α-gallium oxide, As incorporated on the Ga sublattice (AsGa), charge state +2 by DFT (r2SCAN) => displacement of As from the lattice site 0.14 Å
zinc-blende GaP [F-43m], As on P's site, neutral by DFT (r2SCAN) => displacement of As from the lattice site 0.00 Å